First-principles data

HSE06 gives a neutral He interstitial defect (He_i) in monoclinic NaNbS6 (Cc) (32-atom cell, from the pure elements) a formation energy of 0.24 eV.